Computed values

tetragonal Pt7ZnBi2P2 (space group I4/mmm, no. 139) by DFT (r2SCAN) → bismuth electric field gradient (V_zz) -15.4 ×10²¹ V/m², asymmetry parameter η of the Bi EFG tensor 0.00, magnitude of the Bi quadrupole coupling constant 157 MHz, highest ν_NQR(Bi) 26.2 MHz, phosphorus electric field gradient (V_zz) -2.32 ×10²¹ V/m², asymmetry parameter η of the P EFG tensor 0.00
triclinic C20H24CdCl2N8 (space group P-1, no. 2) by hybrid DFT (HSE06) → calculated minimum direct band gap 3.78 eV, bandgap calculated with spin–orbit coupling (SOC) 3.77 eV